Simulation summary

MACE-MPA-0 (machine-learned potential) predicts that In3Al3N2P4 [P3m1] has a lowest optical phonon at the zone centre (negative if imaginary) of 39.98 cm⁻¹.
PBE predicts that InGaPSb [Pmm2] ((001)-plane biaxial strain: -0.8%) has a lattice constant a of 4.220 Å, a lattice constant b of 4.278 Å, a lattice constant c of 6.171 Å, a density of 5.027 g/cm³, a mean distance to the nearest neighbour of 2.550 Å and a shortest distance from In to its first shell of neighbours of 2.600 Å.
LDA gives NiRu [P4/mmm] a volume of 11.6 Å³/atom.
LDA predicts that cubic WO3 ((110)-plane biaxial strain: -0.8%) (remark: doubtful) has a lowest optical phonon at the zone centre (negative if imaginary) of -321.9 cm⁻¹.
PBEsol gives Ag2CuSn [P3m1] (under 7.5 GPa pressure) a density of states within about 0.2 eV of the Fermi level of 0.323 states/eV per atom.
LDA gives Tl3BiSe3 [R3m] an electron effective mass of 0.37 m_e.
MACE-MPA-0 (machine-learned potential) gives NaLiC2 [C2/c] ((001)-plane biaxial strain: +1.5%) a volume of 14.9 Å³/atom.
PET-OMAD-S (machine-learned potential) predicts that Ba2InPO6 [P4/mmm] has a lowest optical phonon at the zone centre (negative if imaginary) of -616.6 cm⁻¹.
MACE-MPA-0 (machine-learned potential) gives HfTaNbN3 [Cm] a bulk modulus of 321 GPa.
MACE-MPA-0 (machine-learned potential) gives MgZnO2 [P3m1] (ordering with P3m1 symmetry, 33% of pairs unlike) a formation energy of -2.17 eV/atom.
PBE predicts that VNbO4 [Cmmm] has a formation energy of -2.51 eV/atom.
PBE gives MnSnS2 [C2/m] a formation energy of -0.42 eV/atom.
PET-MAD-S 1.6 (machine-learned potential) gives PdCo3GeSi3 [R3] ((0001)-plane biaxial strain: +1%) an energy relative to the unstrained cell of 1.617 meV/atom and a mean in-plane stress, positive in tension of 2.255 GPa.
PBEsol gives LuInGa2O6 [P-3m1] (-3% biaxial strain in the (0001) plane, other dimensions held) a mean distance to the nearest neighbour of 1.954 Å, a shortest distance from Lu to its first shell of neighbours of 2.151 Å and a longest distance from Lu to its first shell of neighbours of 2.151 Å.
PBEsol predicts that Ta2O5 [Cmmm] has a lattice constant a of 3.849 Å, a lattice constant b of 13.01 Å, a lattice constant c of 3.868 Å, a density of 7.575 g/cm³, a mean distance to the nearest neighbour of 1.937 Å and a shortest distance from Ta to its first shell of neighbours of 1.904 Å. In experiments on Ta2O5 (rhombic), the density is 8.2 g/cm³.
PBE predicts that TiTaMo4 [Amm2] (under uniaxial strain of +0.8% in the [001] direction) has a lattice constant a of 4.470 Å, a lattice constant b of 3.184 Å, a lattice constant c of 13.66 Å, a density of 10.47 g/cm³, a mean distance to the nearest neighbour of 2.732 Å and a shortest distance from Ti to its first shell of neighbours of 2.719 Å.
PBEsol gives Co2NiCu2 [P3m1] ([0001] axis strained by +1.5%, remaining dimensions unchanged) a largest spin moment on one atom of 1.632 μB and a uniaxial stress, positive in tension of 5.082 GPa.
PET-OMat-S (machine-learned potential) gives RhCuAl4 [I422] a formation energy of -0.42 eV/atom.
HSE06@PBE gives K6ZnTe4 [P63mc] (on the lattice of K6CdTe4) a calculated smallest direct gap of 2.209 eV.
HSE06@PBE gives Ga7AlSb8 [Pmm2] (-2.4% biaxial strain in the (001) plane) a calculated band gap of 0.92 eV.
B3LYP predicts that Al4PN3 [P-43m] (remark: doubtful: the step to a band edge, which was taken from another method's bands, may not hold here) has a calculated band gap of 1.21 eV.
r2SCAN predicts that Ti2InN [P63/mmc] has a density of states within about 0.2 eV of the Fermi level of 0.542 states/eV per atom.
MACE-MPA-0 (machine-learned potential) predicts that Sn5Si9 [Imm2] has a volume of 25.0 Å³/atom.
r2SCAN gives AgFeMnO4 [Imma] (remark: not the ground state) a calculated band gap of 0.00 eV.
PBEsol gives MnNiSSe [Pmc21] a longest distance from Se to its first shell of neighbours of 2.470 Å.
PBE+D3(BJ) predicts that HfSSe [P3m1] (+2% (0001) biaxial strain, out-of-plane dimension fixed) has a mean distance to the nearest neighbour of 2.595 Å, a shortest distance from Hf to its first shell of neighbours of 2.550 Å and a longest distance from Hf to its first shell of neighbours of 2.685 Å.
SCAN predicts that ZrTiPd2Si4 [Pm] ((100)-plane biaxial strain: -2%) has a density of states within about 0.2 eV of the Fermi level of 0.287 states/eV per atom.
PBEsol predicts that CeLaCo2Si2 [P4mm] has a lattice constant a of 3.983 Å, a lattice constant c of 6.910 Å, a density of 6.863 g/cm³, a mean distance to the nearest neighbour of 2.522 Å, a shortest distance from Co to its first shell of neighbours of 2.296 Å and a longest distance from Co to its first shell of neighbours of 2.323 Å.
LDA gives InGaSe2 [R3m] (under uniaxial strain of +1.2% in the [11-20] direction) an energy relative to the unstrained cell of 0.828 meV/atom and a uniaxial stress, positive in tension of 0.844 GPa.
PBEsol gives Mg2CdBeS4 [Cm] a mean distance from the Be site to its 4 nearest neighbours of 2.192 Å.
GFN1-xTB (tight binding) gives Pb4SSe3 [R-3m] (under uniaxial strain of +1% in the [11-20] direction) an energy relative to the unstrained cell of 0.404 meV/atom and a uniaxial stress, positive in tension of 0.543 GPa.
PBE gives CdPbO2 [P4mm] (under 4.5 GPa pressure) a calculated smallest direct gap of 1.441 eV.